DFT results

According to DFT-r2SCAN, Sc<sub>4</sub>AsPSe<sub>2</sub> in P2/m, No. 10 has a resistivity times mean free path along worst axis of 22.7 ×10⁻¹⁶ Ω m².